Computed values

Task: estimate the HSE result for Mg incorporated on the Na sublattice (site 2 of 2) in Br6CaNa2Sn (space group R3, no. 146) (1 in 6) (remark: doubtful: it includes the strain energy of another functional's geometry).
Answer: substitutional energy 1.5 eV